DFT results

| Formula | Symmetry | System | Functional | Remark | Result |
|---|---|---|---|---|---|
| MnFeAu4Ga2 | P4/mmm | - | DFT-LDA | - | c44 61.11 GPa; largest atomic spin magnetic moment 3.675 μB; magnetocrystalline anisotropy energy (positive for an easy axis) -0.059 meV/atom; E_MCA/V (easy axis positive) -0.626 MJ/m³; orbital magnetic moment of the most magnetic element -0.009 μB |
| MgCd2HgTe4 | P3m1 | P3m1 order with 10% unlike pairs | BEEF-vdW | - | E_f -0.45 eV per atom |
| GaN2NiZr4 | P-6m2, hexagonal | biaxially strained by +1.5% in the (0001) plane | r2SCAN meta-GGA | - | volume per atom 15.7 Å³/atom |
| ClOYb | R-3m, rhombohedral | -2% axial strain in the [11-20] direction | MS1 | 4f levels left out | harmonic average of the effective mass of holes over crystal directions 2.100 mₑ |
| CdClSbTe2 | C2/m, monoclinic | - | DFT (PBEsol) | - | E_f -0.40 eV per atom |
| C2H7N3O2 | P-1 | - | r²SCAN+rVV10 | - | calculated bandgap 3.98 eV |
| CGaHf3 | Pm-3m, cubic | - | r2SCAN meta-GGA | - | D(E) averaged from about 0.2 eV below to about 0.2 eV above E_F 0.434 states/eV per atom; G_Hill 80.75 GPa; isotropic Young's modulus in the Voigt–Reuss–Hill (VRH) scheme 206.7 GPa; c12 79.38 GPa; c44 63.28 GPa; Poisson's ratio from the Hill-averaged bulk and shear moduli 0.280 |
| CuMn2Se4 | Fd-3m, cubic | noncoplanar tetrahedral spin state | DFT (PBEsol) | - | calculated bandgap 0.00 eV |
| WAs2 | Cmc21 | -1.5% uniaxial strain along [001] | r2SCAN meta-GGA | - | D(E) averaged from about 0.2 eV below to about 0.2 eV above E_F 0.185 states/eV per atom; total energy per atom referenced to zero strain 2.757 meV/atom; uniaxial stress σ (positive in tension) -3.399 GPa |
| Se3Te5Ti3V | P3m1, trigonal | - | BEEF-vdW | - | D(E) averaged from about 0.4 eV below to about 0.4 eV above E_F 0.596 states/eV per atom; spin polarization around the Fermi energy 4.06 %; largest atomic spin magnetic moment 1.077 μB |
| Co6FeNiPt2 | Amm2, orthorhombic | - | PET-OMat-S (machine-learned potential) | - | volume per atom 12.1 Å³/atom |
| C14H4Te12 | P21 | - | HSE06+D3 | - | volume per atom 22.3 Å³/atom |
| Ag3Cu4 | I4/mmm, tetragonal | biaxially strained by -3% in the (001) plane | r2SCAN meta-GGA | - | D(E) averaged from about 0.2 eV below to about 0.2 eV above E_F 0.282 states/eV per atom; total energy per atom referenced to zero strain 2.683 meV/atom; mean in-plane normal stress in the tension-positive convention -0.708 GPa |
| LaMgO4Sc | Aem2, orthorhombic | - | r2SCAN meta-GGA | - | crystal density 5.121 g cm⁻³; average nearest-neighbor distance ⟨d_NN⟩ 2.023 angstrom; unit-cell parameter a 5.495 angstrom; unit-cell parameter b 5.448 angstrom; c-axis lattice parameter 11.79 angstrom; avg. NN distance at the Sc site (4 neighbors) 2.119 angstrom |
| AgSi2Zr | P4/nmm, tetragonal | - | r2SCAN meta-GGA | - | crystal density 6.233 g cm⁻³; average nearest-neighbor distance ⟨d_NN⟩ 2.703 angstrom; unit-cell parameter a 3.786 angstrom; c-axis lattice parameter 9.487 angstrom; avg. NN distance at the Zr site (8 neighbors) 2.805 angstrom |
| Ag4AuLa2Pd | P1, triclinic | P1 atomic arrangement with 33% mixed pairs | SOGGA | - | D(E) averaged from about 0.4 eV below to about 0.4 eV above E_F 0.419 states/eV per atom |
| GeKP | R3m, rhombohedral | - | PET-OMat-S (machine-learned potential) | - | bulk modulus K 33 GPa |
| LaV2 | P6/mmm, hexagonal | - | PBEsol+U | not the ground state; doubtful | D(E) averaged from about 0.2 eV below to about 0.2 eV above E_F 1.609 states/eV per atom; Fermi velocity averaged over the Fermi surface 2.627 10⁵ m/s |
| V6TeSe | P3 | - | vdW-DF3-opt2 | - | D(E) averaged from about 0.4 eV below to about 0.4 eV above E_F 0.661 states/eV per atom |
| Co6RhRu3 | P3m1, trigonal | - | r2SCAN meta-GGA | doubtful | volume per atom 12.0 Å³/atom |
| B4N5Sc | I-4, tetragonal | - | HSE06 hybrid DFT | - | unit-cell parameter a 5.984 angstrom; c-axis lattice parameter 3.968 angstrom; crystal density 3.699 g cm⁻³; average nearest-neighbor distance ⟨d_NN⟩ 1.607 angstrom |
| CuLa | P6_3/mmc, hexagonal | - | HSEsol | - | volume per atom 25.2 Å³/atom |
| AgInSe2 | P42/m | +1% uniaxial strain along [100], other dimensions held | vdW-DF2 | - | harmonic average of the effective mass of holes over crystal directions 1.364 mₑ |
| Co8Ir | I4/mmm, tetragonal | pressurized to 16 GPa | vdW-DF-cx | - | D(E) averaged from about 0.2 eV below to about 0.2 eV above E_F 1.485 states/eV per atom; spin polarization around the Fermi energy -17.06 %; largest atomic spin magnetic moment 1.415 μB |
| AsBeNa | P6_3/mmc, hexagonal | biaxially strained by -1% in the (10-10) plane | HSE12s | - | calculated bandgap 1.90 eV |
| lithium niobate-type MgO3Ti | - | biaxially strained by +1% in the (0001) plane | DFT (PBEsol) | doubtful | conduction-band effective mass 1.86 mₑ |
| Ca3ZnO | Pm-3m | +1% biaxial strain in the (110) plane | DFT (PBEsol) | - | D(E) averaged from about 0.2 eV below to about 0.2 eV above E_F 0.664 states/eV per atom; total energy per atom referenced to zero strain 1.389 meV/atom; mean in-plane normal stress in the tension-positive convention 1.041 GPa |
| Al2CuHf2Ni3 | P3m1, trigonal | - | rSCAN | - | D(E) averaged from about 0.2 eV below to about 0.2 eV above E_F 0.382 states/eV per atom |
| TaW7 | P4/mmm, tetragonal | biaxially strained by +1% in the (100) plane | EAM (force field) | - | volume per atom 16.2 Å³/atom |
| Ir5Ni | Cmmm, orthorhombic | - | SevenNet-l3i5 (machine-learned potential) | without LO-TO splitting | highest phonon wavenumber at q = 0 (without LO–TO splitting) 208 1/cm |
| BrClFH3Pb | Pnma, orthorhombic | - | HSE06+D3(BJ) | - | conduction-band effective mass 1.25 mₑ |
| RuY | Pm-3m, cubic | -2.25% axial strain in the [111] direction | r2SCAN meta-GGA | - | unit-cell parameter a 3.386 angstrom; crystal density 8.128 g cm⁻³; average nearest-neighbor distance ⟨d_NN⟩ 2.872 angstrom; distance from yttrium to the closest atom in its first coordination shell 2.872 angstrom; distance from Y to its farthest first-shell neighbor 2.953 angstrom; average strain perpendicular to the loading direction 0.849 % |